Simulation summary

[r²SCAN+rVV10] (011̄2) surface of InF₃, reaction In* + 3 F* + 3 Hacac(g) → In vacancy + In(acac)3(g) + 3 HF(g) at a top In atom (originally bonded to 6 F), 1.17 nm² cell (remark: this method missed its lab check on which materials etch): overall ΔE per removed atom = 3.39 eV
[LDA] Si-doped antipolar orthorhombic Pbca ZrO₂ with 6.25% of the cation sites occupied by Si, clamped to the polar phase's (111) plane at 0% biaxial strain, in its own lowest orientation, one quasi-random Zr30Si2O64 cell (remark: not checked against measurements): film energy relative to the polar orthorhombic phase (Pca2_1) film = 17.3 meV per formula unit
[HISS] C-for-O substitution with extra H near the interface of a-SiO₂ capping a-InGaZnO₄ (model 2), 1.7 Å into the amorphous SiO2 from interface 1 (remark: one site in one model; shallow levels aren't counted; the passivant doesn't stay bonded at the defect; includes a wider rearrangement of the stack): lowest-formation-energy charge state with the Fermi level at the valence band edge of amorphous InGaZnO₄ = 4 e, stable charge state with the Fermi level at the conduction band minimum of a-InGaZnO₄ = 0.00 e
[r²SCAN on HSE06 geometries] quartz (silica) in No. 154, pair made of interstitial fluorine and interstitial hydrogen (Fᵢ–Hᵢ), charge -1, spin 1/2, about C1 symmetry, nucleus: O with 2 Si at 1.57 to 1.68 Å, 2.43 Å from the atom with the most spin (remark: this charge is never the stable one): e²qQ/h for ¹⁷O = -5.05 MHz, site spin magnetisation (Voronoi-cell integration) = 0.046 electrons
[rev-vdW-DF2//r²SCAN+rVV10] XeF₂ on clean monoclinic HfO₂(1̄11), coverage 0.76 per nm², reacted: split into Xe (on Hf) and 2 × F (on Hf), 2 Xe-F bonds opened (remark: not checked against measurements; other products may be lower): energy change on reactive adsorption of the gas-phase molecule (negative if exothermic) = -2.36 eV
[optB86b-vdW on r²SCAN geometries] MoN (molybdenum mononitride) in No. 62, tungsten diffusion via vacancies, on Mo's site, paired with a vacancy of Mo, axes b < c < a (remark: not checked against measurements; the perfect host can distort, which makes this less sure): binding energy of the solute–vacancy pair (positive values mean binding) = 0.15 eV
[HSE06] Si2N2O in Cmc21, vacancy of O next to a vacancy of Si, charge -3, spin 1/2, about C1 symmetry, nucleus: N with 3 Si at 1.72 to 1.74 Å, 1.74 Å from the atom with the most spin: ¹⁴N isotropic hyperfine coupling constant = 23.3 MHz, ¹⁴N anisotropic hyperfine constant b (A∥ = a + 2b) = 3.22 MHz, e²Qq/h (¹⁴N) = -2.26 MHz, electric field gradient asymmetry parameter = 0.14, site spin magnetisation (Voronoi-cell integration) = 0.064 electrons, s contribution to the site's PAW-sphere spin magnetisation = 0.008 electrons
[rev-vdW-DF2] Mo(111) slab with a SiH adsorbate layer, 1.2 nm² cell: ΔE_f per adsorbate at 13.3 nm^-2 vs. SiH₄(g) and H₂(g), mean = -1.33 eV, ΔE_f per adsorbate at 14.1 nm^-2 vs. SiH₄(g) and H₂(g), mean = -1.24 eV
[HSE06 on r²SCAN geometries] amorphous Ga-Zn oxide (Ga:Zn = 5:1), Zn atom (bonded to 5 O at 2.05 to 2.11 Å), defect-free, quenched sample 2 (remark: such values missed their lab check; a learned potential made the glass): ⁶⁷Zn NMR quadrupolar coupling parameter C_Q = 11.9 MHz
[transition-state theory on RPBE//r²SCAN+rVV10] H-Si(111) surface, reaction BCl3(g) + H* → BCl2* + HCl(g) (exchange with a surface group; the two bonds swap partners) at a surface Si atom, 1.15 nm² cell (remark: not checked against measurements): log10 of the number of barrier crossings per second per free site from the gas at 1 Torr and 400 °C = -14.3, log10 of the number of barrier crossings per second per free site from the gas at 1 Torr and 600 °C = -10.5, log10 of the number of barrier crossings per second per free site from the gas at 1 Torr and 800 °C = -8.0, log10 of the number of barrier crossings per second per free site from the gas at 1 Torr and 1000 °C = -6.3
[RPBE//rev-vdW-DF2] dissociation of adsorbed Cu(CF₃C(O)CC(CF₃)O) into adsorbed Cu and adsorbed CF₃C(O)CC(CF₃)O on Al-terminated θ-CuAl₂(001): activation energy (E_a) relative to the adsorbed reactant state = 0.60 eV
[r²SCAN+rVV10] Al-substituted perovskite SrHfO₃ (1 Al_Hf + 1 H_i per 8 f.u.), lowest arrangement found, stress-free, space group P1 (remark: not checked against measurements): Hf effective coordination number = 5.9, maximum displacement of hafnium atoms from their ideal sites = 0.09 Å, average Al–ligand bond length = 1.957 Å, minimum first-shell bond length R_min of Al = 1.921 Å, Al effective coordination number = 6, maximum displacement of aluminum atoms from their ideal sites = 0.03 Å